DFT results

reaction AlH(CH3)2* → Al(CH3)2* + H* on Al-terminated RuAl(100) precovered with 1.9 dmbd per nm², 1.61 nm² cell, dmbd: 2,3-dimethylbutadiene by harmonic transition-state theory on RPBE//rev-vdW-DF2 (remark: the program warned about an electronic state) => log10 of the reverse rate constant in s⁻¹ at 300 °C, per site at unit coverages 7.3
bare Cu2O(111), reaction TiCl4 → TiCl3* + Cl* (dissociative adsorption), 1.24 nm² cell by rev-vdW-DF2//r2SCAN+rVV10 (remark: r2SCAN+rVV10 missed its lab check on barriers; other bonds change too) => E_a (from the adsorbed state) 0.38 eV, energy of the activated complex with the isolated reactants taken as zero -2.37 eV, barrier ΔE‡ to the back reaction 0.04 eV